Simulation summary

Formula & Symmetry & System & Theory & Remark & Result \\
\hline
Fe$_4$PtNi$_3$ & P4/mmm, #123 & Zn$_\text{Ni}$ defect (site 1 of 3), substitution level 1/12 & DFT (r2SCAN) & - & ΔE$_{sub}$ 0.28 eV \\
LaBiO2Te & P21/m & - & PBEsol+D3(BJ) & doubtful: it includes the strain energy of another functional's geometry & ΔE$_f$ -1.94 eV per atom \\
Nb5Te4 & I4/m & Mn substituting for Nb (7-fold site), 1 in 15 & hybrid DFT (HSE06) & - & N(E) within ~0.4 eV of E$_F$ 0.286 states/eV per atom; near-E$_F$ spin polarization -15.95 %; total magnetization of the cell 3.067 Bohr magnetons; largest on-site spin moment 4.385 Bohr magnetons \\
Mg$_3$Se$_2$S & Cm, #8 & - & SevenNet-0 (machine-learned potential) & - & stiffness matrix element C44 14.19 GPa; ν (Hill average) 0.339; polycrystalline longitudinal sound velocity 5.010 km s⁻¹; transverse acoustic velocity v$_T$ in polycrystalline form 2.471 km s⁻¹; Debye temperature from elastic constants 280.0 K \\
FrCuAs & C2/m, #12 & (110) facet, 11.9 Å thick film & hybrid DFT (HSE06) & doubtful: it includes the strain energy of another functional's geometry & specific surface energy 0.51 J m-2 \\
Cd4AsSe2I & I-42m & (100) surface, 15.6 Å film & hybrid DFT (HSE06) & - & computed E$_g$ 1.65 eV \\
SrMg$_6$Ga$_2$ & P4/mmm, #123 & neutral V$_\text{Sr}$ defect, calculated in a cell of 36 atoms & hybrid DFT (HSE06) & - & N(E) within ~0.4 eV of E$_F$ 0.367 states/eV per atom \\
SrLaAgSe$_3$ & C2/m, #12 & Hf$_\text{La}$ defect, substitution level 1/6 & hybrid DFT (HSE06) & - & computed width of the largest electronic gap close to E$_F$ 1.517 eV; computed HOMO-LUMO gap 0.000 eV \\
AuAsTe & P$\bar{1}$, #2 & neutral As$_\text{i}$ defect, pure-element reservoirs, 30-atom supercell & DFT (r2SCAN) & doubtful: it includes the strain energy of another functional's geometry & formation energy 1.34 eV \\
ZrIrSi & - & thin (100)-oriented layer, thickness of about 13 Å, with substitution of the outermost Si by Pb & DFT-PBEsol & - & electron work function 4.21 eV \\
Mg$_2$SiTe$_4$ & I$\bar{4}$2m, #121 & - & HISS & - & computed width of the largest electronic gap close to E$_F$ 2.600 eV; computed HOMO-LUMO gap 2.600 eV \\
Ti$_5$Ru$_4$Cu & P4/m, #83 & (110) facet, 14.4 Å thick film & DFT (r2SCAN) & - & electron work function 3.80 eV \\
W2Ir3Co3 & P-6m2 & - & BEEF-vdW & - & N(E) within ~0.4 eV of E$_F$ 0.716 states/eV per atom; near-E$_F$ spin polarization 1.61 %; largest on-site spin moment 0.661 Bohr magnetons \\
SrHg2In2 & I4/mmm & (100) surface, 6.9 Å film & SCAN+rVV10 & doubtful & N(E) within ~0.2 eV of E$_F$ 0.623 states/eV per atom \\
MnNi$_2$Zn & Fm$\bar{3}$m, #225 & (110) facet, 6.0 Å thick film & r2SCAN+rVV10 & - & electron work function 4.63 eV \\
La3Cu2Zn & P4/mmm & (110) surface, 5.1 Å film & HISS & - & electron work function 2.65 eV \\